Computed values

r2SCAN predicts that Mg_Na in Co1 Cs2 F6 Na1 [R-3m] (1 in 4) has a net spin magnetic moment per cell of 15 μB and a largest local spin magnetic moment μ_spin of 3.176 μB.
HSE06 gives neutral V_Li in Al2 Cu1 Li1 Se4 [I-4] (64-atom cell) (remark: doubtful) a net spin magnetic moment per cell of 1 μB.
LDA gives Fe_Ag in wurtz-stannite Ag2CdGeS4 (1 in 8) a net spin magnetic moment per cell of 3.074 μB and a largest local spin magnetic moment μ_spin of 2.922 μB.
r2SCAN+D3(BJ)-ATM predicts that C substituting for O (site 2 of 4) in alpha-Cu3V2O8 [P-1] (1 in 16) has a net spin magnetic moment per cell of 3.998 μB and a largest local spin magnetic moment μ_spin of 0.658 μB.
mBEEF gives neutral Li_Te in H1 Li3 O4 Te1 [P2_1/m] (36-atom cell) a net spin magnetic moment per cell of 3 μB and a largest local spin magnetic moment μ_spin of 0.882 μB.
PBEsol predicts that Ge substituting for Al in ZnInAlTe4 [I-4] (1 in 5) has a net spin magnetic moment per cell of 1 μB and a largest local spin magnetic moment μ_spin of 0.128 μB.
PBEsol predicts that Zn substituting for Al (site 1 of 2) in InGaAl2N4 [I-4] (1 in 8) (remark: doubtful) has a net spin magnetic moment per cell of 0.332 μB and a largest local spin magnetic moment μ_spin of 0.054 μB.
LDA gives neutral V_In (site 2 of 4) in ordered InSe0.5S0.5 [P6_3mc] (48-atom cell) (remark: doubtful) a net spin magnetic moment per cell of 0.324 μB and a largest local spin magnetic moment μ_spin of 0.036 μB.
r2SCAN+rVV10 gives Sb substituting for Se (site 2 of 4) in Mo2CrS2Se4 [P3m1] (1 in 16) (remark: doubtful: the moment doesn't fit the electron count, so bands are partly filled on this k-mesh) a net spin magnetic moment per cell of 7.125 μB and a largest local spin magnetic moment μ_spin of 2.392 μB.
SOGGA gives La_V in L12 VPd3 (1 in 8) (remark: doubtful) a net spin magnetic moment per cell of 7.774 μB.
DD-r2SCANH predicts that a neutral Bi vacancy (8-fold site) in Ba5Bi2O2 [P4/mmm] (36-atom cell) (remark: doubtful) has a net spin magnetic moment per cell of 1 μB.
r2SCAN+D4 gives I substituting for S (site 2 of 2) in SiS2 [P21/c] (1 in 24) a net spin magnetic moment per cell of 1 μB and a largest local spin magnetic moment μ_spin of 0.263 μB.
PBEsol predicts that Mn_Cu (site 2 of 2) in copper selenophosphate [Pmn2_1] (1 in 12) (remark: doubtful: the moment doesn't fit the electron count, so bands are partly filled on this k-mesh) has a net spin magnetic moment per cell of 4.222 μB and a largest local spin magnetic moment μ_spin of 3.706 μB.
N12 predicts that a neutral Zn vacancy (next to 3 S and 1 Te) in Mg2Zn4S5Te [P3] (36-atom cell) has a net spin magnetic moment per cell of 1.911 μB and a largest local spin magnetic moment μ_spin of 0.297 μB.
rev-vdW-DF2 gives Cu_Ge in germanium disulphide [P4_2/nmc] (1 in 8) (remark: doubtful) a net spin magnetic moment per cell of 0.261 μB and a largest local spin magnetic moment μ_spin of 0.060 μB.
r2SCAN+rVV10 predicts that Ga substituting for C in MgSnC2O6 [R-3] (1 in 14) has a net spin magnetic moment per cell of 1 μB and a largest local spin magnetic moment μ_spin of 0.057 μB.
r2SCAN-L gives P_O in bromellite (beryllium monoxide) (2.78% P) a net spin magnetic moment per cell of 1 μB and a largest local spin magnetic moment μ_spin of 0.323 μB.
rVV10 gives Hf-site vanadium in hafnium tritelluride [P2_1/m] (1 in 8) (remark: doubtful) a net spin magnetic moment per cell of 0.486 μB.
PBEsol+SOC predicts that Cd_Mn in Cu1 Mn1 Te2 [P-4m2] (25% Cd) (remark: doubtful: the smearing may have much effect on the result) has a net spin magnetic moment per cell of 11.3 μB.
r2SCAN+rVV10 gives In_Ni in weberite Na2NiFeF7 (1 in 4) (remark: not the ground state) a net spin magnetic moment per cell of 25 μB and a largest local spin magnetic moment μ_spin of 4.048 μB.
vdW-DF-cx predicts that Pb_Y (site 1 of 2) in cubic yttrium(III) oxide (1 in 16) has a net spin magnetic moment per cell of 1 μB and a largest local spin magnetic moment μ_spin of 0.221 μB.
PBEsol gives O_N in a sheet of At1 Hf1 N1 (1 in 8) (remark: doubtful) a net spin magnetic moment per cell of 0.333 μB and a largest local spin magnetic moment μ_spin of 0.020 μB.
optB88-vdW predicts that Si substituting for Al (site 4 of 4) in InAl2PAs2 [P3m1] (1 in 16) (remark: doubtful: the moment doesn't fit the electron count, so bands are partly filled on this k-mesh) has a net spin magnetic moment per cell of 0.555 μB and a largest local spin magnetic moment μ_spin of 0.070 μB.
r2SCAN gives neutral V_Ni (site 2 of 2) in F3 Li1 Ni1 [R-3] (40-atom cell) a net spin magnetic moment per cell of 0.005 μB and a largest local spin magnetic moment μ_spin of 1.781 μB.
r2SCAN gives Ga substituting for Sn in a sheet of InSnTe (1 in 8) (remark: doubtful: the moment doesn't fit the electron count, so bands are partly filled on this k-mesh) a net spin magnetic moment per cell of 0.556 μB and a largest local spin magnetic moment μ_spin of 0.053 μB.
N12 gives neutral V_Hf in H2 Hf1 Se1 [R3m] (32-atom cell) (remark: doubtful) a net spin magnetic moment per cell of 0.444 μB and a largest local spin magnetic moment μ_spin of 0.115 μB.
r2SCAN predicts that neutral Cu_i in Al1 Ba1 F1 Ge1 [P4/nmm] (32-atom cell) (remark: doubtful) has a net spin magnetic moment per cell of 0.178 μB and a largest local spin magnetic moment μ_spin of 0.013 μB.
PBEsol gives Ta substituting for Zr (site 4 of 4) in Sr4Zr4O11 [P1] (1 in 8) (remark: doubtful) a net spin magnetic moment per cell of 0.175 μB and a largest local spin magnetic moment μ_spin of 0.031 μB.
r2SCAN+D4 predicts that Se substituting for Br (6-fold site) in CsLi2BaBr5 [P4/mmm] (1 in 20) has a net spin magnetic moment per cell of 1 μB and a largest local spin magnetic moment μ_spin of 0.564 μB.
r2SCAN predicts that Ca_Zr in lanthanum zirconium oxide [Fd-3m] (1 in 8) has a net spin magnetic moment per cell of 2 μB and a largest local spin magnetic moment μ_spin of 0.239 μB.
PBEsol gives neutral Cr_Mn in Cr3 Ga1 Mn2 S8 [R-3m] (28-atom cell) a net spin magnetic moment per cell of 1 μB and a largest local spin magnetic moment μ_spin of 3.860 μB.
r2SCAN predicts that Si_N (site 4 of 5) in ordered Sc0.75Ga0.25N [Pmmm] (12.5% Si) (remark: doubtful) has a net spin magnetic moment per cell of 0.111 μB and a largest local spin magnetic moment μ_spin of 0.038 μB.